Calculated properties

When interstitially incorporated K in amorphous HfSiO4 (in charge state +1, mean value across supercells) is calculated with RPA on r²SCAN's orbitals (remark: not checked against measurements; a learned potential made the glass; a lower path may be missing; from 1 of 3 cells), the change from r2SCAN in the barrier to migrate 10 Å from its lowest site is -0.04 eV.